First-principles data

monoclinic RhSe$_2$Cl$_7$ [P2$_1$/c, #14], Li$_{\mathrm{Rh}}$ / the study of a defect (r2SCAN+rVV10, against HSE06's band edges) / formation energy of the defect with the Fermi level at mid-gap, under growth conditions that favour it 1.09 eV